{"formula": "PbSnS2", "sg": "P-1", "xc": "rev-vdW-DF2", "energy relative to the ordered Pmc21 structure [meV atom⁻¹]": 2.832}
{"formula": "NiPtSi₂", "sg": "Pmn2₁, No. 31", "case": "Pm chemical order, 100% hetero-pairs", "xc": "PET-OMat-S (machine-learned potential)", "energy relative to the ordered Pmc21 structure [meV atom⁻¹]": 12.67}